Crystal; System; Theory; Remark; I 3d5/2 BE (vs. E_vac of the adsorbate-free surface, one-point calibration to experiment) [eV]
hydroxylated monoclinic ZrO₂(-111) surface (4.5 bridging OH/nm²); "I atom (bonded to Hf; one of 2 alike) of intact adsorbed HfI4, adsorbed at an areal density of 0.75/nm²"; HSE06 ΔSCF on r2SCAN+rVV10 geometries; "its lab check passed, but had no case like this; a bond of the surface opens"; 623.37